Simulation summary

formula & symmetry & case & method & remark & result \\
\hline
gaseous IrCl3Br⁻ & - & triplet, anion of: bromotrichloroiridium & ωB97X-D3(BJ) & - & Hirshfeld atomic charge of Ir 0.17 e; per-atom Cl Hirshfeld charge -0.29 e; Hirshfeld atomic charge of Br -0.28 e; Hirshfeld atomic spin population of iridium 1.52; per-atom Cl Hirshfeld spin population 0.12; Hirshfeld atomic spin population of bromine 0.12 \\
Pca2₁ Hf$_{0.5}$Zr$_{0.5}$O$_2$ with 6.25% Ho on cation sites, compensated by vacancies on 1.56% of O sites & - & unstressed, one Hf$_{15}$Zr$_{15}$Ho$_2$O$_{63}$ special quasi-random structure, single-domain, long axis labelled 1, positive 3 along the polarization relative to the fluorite parent phase & DFT (PBEsol) & not checked against measurements & elastic modulus C11 361 GPa; elastic modulus C22 371 GPa; elastic modulus C33 366 GPa; elastic modulus C23 126 GPa; elastic modulus C13 116 GPa; elastic modulus C12 147 GPa \\
Si(111) terminated with one F per outermost Si atom & - & etch step (*Si)3SiF + FNO(g) → (*Si)2SiF2 + *Si(NO) (FNO breaking the Si-Si back bond), 1.15 nm² surface cell & HSE06-D3(BJ)//r2SCAN+rVV10 & not checked against measurements & adsorption energy before reaction (negative if bound) -0.14 eV \\
gas-phase dissociation ZrF(NMe2)2⁺ → Zr(NMe2)2⁺ + F & - & - & ωB97M-V//ωB97X-D3(BJ) & not checked against measurements & dissociation energy D_0 6.57 eV \\
wurtzite-type GaN substituted with beryllium on 6.25% of the cation sites and compensating nitrogen vacancies on 2.08% of the nitrogen sites & - & σ = 0, single SQS configuration, Ga$_{45}$Be$_3$N$_{47}$ & HSE06 hybrid DFT & not checked against measurements & open-circuit LA velocity along c, v$_L$^D 8.12 km s⁻¹ \\
reaction Rh(EtCp)(chd)* + O* → Rh(cyclo[CH2CHCHCHCHCH])(EtCp)* + OH* on Rh(211) & - & chd: 1,3-cyclohexadiene & r2SCAN+rVV10//rev-vdW-DF2 & the same calculation in rev-vdW-DF2 missed its lab check; the barrier may be too low, as DFT didn't follow the whole path; a much lower path may exist; the slab's lower magnetic state isn't used & activation barrier with respect to the separately adsorbed reactants 1.90 eV \\
dissociation of adsorbed SiF$_3$ into SiF$_2$* and F* on Si-terminated NiSi$_2$(111) & - & - & harmonic transition-state theory on RPBE//rev-vdW-DF2 & - & log10 k$_{fwd}$ (s⁻¹) at 200 °C -0.2; log10 k$_{fwd}$ (s⁻¹) at 300 °C 2.0; log10 k$_{fwd}$ (s⁻¹) at 400 °C 3.5; log10 k$_b$ (s⁻¹ per site, unit coverages) at 300 °C 4.9 \\
gas-phase reaction ZrCl2(NMe2)2 → ZrCl2(NMe2) + NMe2 & - & - & PBE0-D3(BJ) & - & Zr-N internuclear distance to the outgoing ligand in the undissociated reactant 1.999 Å; total Wiberg-Mayer bond order to the leaving ligand 1.07; relaxed force constant of the dissociating bond 327 N/m; net charge on the dissociating ligand in the undissociated reactant from Bader analysis -0.50 e; electronic dissociation energy with fragments kept at their geometries in the reactant 392 kJ mol⁻¹ \\
Ir(111) with 3.9 F per nm² on its terrace & - & etch step *IrF3 + *F → IrF4(g) (the Ir is an adatom, and takes F from the terrace), 1.02 nm² cell & r2SCAN+rVV10 & not checked against measurements; a higher saddle may lie on the way; the open-shell product is less sure & largest cumulative energy rise from any state to a later one on the reaction and desorption pathway 3.16 eV \\
amorphous HfO2 with 6.7 OH per nm² & - & reaction O-H* + HfCp(NMe2)3 → O-Hf(C5H5)(NMe2)2* + HNMe2 (HfCp(NMe2)3 = (cyclopentadienyl)tris(dimethylamido)hafnium) at a full inhibitor layer of butanethiol (bound by BuSH + OH* → C4H9S* + H2O; 3.3 per nm²), less one molecule per cell,, 1.19 nm² cell & rev-vdW-DF2//r2SCAN+rVV10 & not checked against measurements; an unconfirmed saddle; one patch of a glass that a learned potential made & transition-state energy relative to the separated reactants -0.52 eV; activation energy E$_a$ referenced to the adsorbed state 0.23 eV; ΔE‡ shift of the TS level by the inhibitor (inhibited − uninhibited, best site on each) 0.88 eV \\
rutile cell of 8 TiO$_2$ formula units in which tin replaces 1 of the titanium atoms & - & (110)-oriented film under 0% epitaxial strain, C2/m symmetry, axes of the ideal rutile cell, a ≤ b & DFT-LDA & the same calculation in PBEsol on the r2SCAN+rVV10 structure missed its lab check & aa component of the electronic dielectric tensor 6.88; ε^∞_bb 6.88; electronic (ion-clamped) permittivity along c 8.11 \\
glassy InGaZnO$_4$ & - & Zn atom (bonded to 3 O; to 4 O without the defect; 2.57 Å from the defect) at interstitial H (charge -1; as a hydroxyl; nearest metals Zn at 2.1 Å, Ga at 2.4 Å, In at 2.5 Å, Zn at 2.6 Å and Zn at 2.7 Å) & LAK on r2SCAN geometries & such values missed their lab check; a learned potential made the glass; metals trap two of the electrons, and in HSE06 such forms are almost never as stable as charge +1; includes a lasting rearrangement of the glass; the sign means little, as η is near 1 & ⁶⁷Zn quadrupole coupling constant (C_Q) -14.9 MHz \\
InCl$_3$ on an initially clean TiO$_2$(101) surface, anatase polymorph & - & not dissociated, surface concentration 0.86E14 cm-2 & r2SCAN+rVV10 & - & deformation energy of the substrate 0.68 eV; energy cost of distorting the adsorbate from its free geometry to its adsorbed geometry 0.44 eV; adsorbate-slab interaction energy, excluding deformation energies -3.38 eV; nonlocal vdW term of the adsorption energy -0.43 eV; ΔE$_{ZPE}$ on adsorption 0.03 eV; top harmonic vibrational wavenumber of the adsorbate 377 cm-1 \\
hexagonal La2O3 & P-3m1 & vacancy of La next to a vacancy of O, charge -2, spin 1/2, on the O site with 4 La at a mean 2.39 Å, about Cs symmetry, nucleus: La with 6 O at 2.35 to 2.66 Å, 4.02 Å from the atom with the most spin, mean of 2 alike & HSE06 hybrid DFT & - & Voronoi spin population of the atom 0.216 electrons; spin-up minus spin-down s occupation in the atom's PAW sphere 0.005 electrons; integrated p spin density inside the atomic PAW sphere 0.012 electrons; integrated d spin density inside the atomic PAW sphere 0.042 electrons; N$_f$↑ − N$_f$↓ in the atom's PAW sphere 0.008 electrons \\
ZnF$_2$(110) & - & reaction Zn(CH3)2* → Zn vacancy + Zn(CH3)2(g) at a top Zn atom (originally bonded to 5 F), 1.65 nm² surface cell & RPBE//r2SCAN+rVV10 & not checked against measurements; a state may be metastable & energy to desorb the etch product -0.48 eV \\
(Mg, Hf)-codoped w-Al$_{0.75}$Sc$_{0.25}$N with Mg on 8.33% and Hf on 8.33% of cation sites & - & σ = 0, single SQS configuration, Al$_{28}$Sc$_{12}$Hf$_4$Mg$_4$N$_{48}$ & DFT-LDA & - & open-circuit LA velocity along c, v$_L$^D 7.55 km s⁻¹ \\
gaseous Ta(GeH3)Cl4⁺ & - & doublet, rearranged, cation of: tetrachloro(germyl)tantalum & ωB97X-D3(BJ) & - & Ta–Ge distance 3.987 Å; closest Ta-Cl distance 2.225 Å \\
the aqueous equilibrium [Si(C2H4NO2)2(OH)2] + H2O ⇌ [Si(C2H4NO2)2(OH)3]⁻ + H⁺ & - & ligand, in any protonation state: glycinate & PBE0-D3(BJ)/SMD//B3LYP-D4 with no outer waters and a literature proton hydration energy & the same calculation in ωB97M-V/SMD missed its lab check; the method's mean absolute error on like measurements is 4.1 log units & pK_a at 25 °C 15.3 \\
O(ads) on CoSi(100) with mixed Co–Si termination and 15.4 Si(ads) per nm² already present & - & surface cell area 1.17 nm² & rev-vdW-DF2 & - & shortest O–Si bond length between adsorbate and surface 1.70 Å \\
zinc-blende GeSi & - & Se on the Ge site (SeGe) & DD-RSH-CAM & unreliable, as a larger cell changes the relaxation energy greatly & average phonon energy ⟨ħω⟩ for electron trapping at a defect of charge +2 34 meV \\
gas-phase dissociative electron attachment e⁻ + LaMeCl2 → LaMeCl + Cl⁻ & - & - & PBE0-D3(BJ)//ωB97X-D3(BJ) & not checked against measurements & thermochemical threshold E$_{th}$(0 K) 1.70 eV \\
Al(hfac) adsorbed on Al-terminated θ-CuAl2(001) & - & hfac: hexafluoroacetylacetonate & optB88-vdW//rev-vdW-DF2 & the same calculation in rev-vdW-DF2 missed its lab check & ΔE$_{form}$, energy zero set by solid Al and H$_2$O, CH$_4$, HF and H$_2$ gases 6.42 eV \\
reaction Co(acac)3(g) + 2/3 Si3H8(g) → CoSi2(s) + 2 CH3CCH(g) + 3 CH2CO(g) + 3 CO(g) + 37/6 H2(g) & - & acac: acetylacetonate & optB88-vdW//rev-vdW-DF2 & this method missed its lab check, putting depositions too far uphill & reaction energy (electronic) 11.86 eV; Gibbs free energy change at 200 °C for gaseous reactants and products each at 1 bar 1.50 eV; Gibbs free energy change at 300 °C for gaseous reactants and products each at 1 bar -0.33 eV; Gibbs free energy change at 400 °C for gaseous reactants and products each at 1 bar -2.16 eV \\
(Ca, Ta)-codoped w-GaN with Ca on 33.3% and Ta on 16.7% of cation sites & - & 0 GPa, Ga$_{24}$Ca$_{16}$Ta$_8$N$_{48}$ quasirandom supercell, single configuration, one polar domain & r2SCAN+rVV10 & this method missed its lab check; functionals disagree widely & effective piezoelectric coefficient d33,f of a clamped film along c 14.70 pm/V \\